Computed values

With LDA, we obtain for Li3AlGa2S6 (Cm) a LiAlS2–LiGaS2 mixing energy (R3m endmembers as reference) of 0.662 meV atom⁻¹.